DFT results

formula	case	method	Hirshfeld moment of W [μB]	net spin moment [μB]	shortest W-Se distance [Å]
one W atom on free-standing pristine monolayer 1H-WSe2, at 6% biaxial tension	where it lands	r2SCAN+rVV10	0.00	0	2.45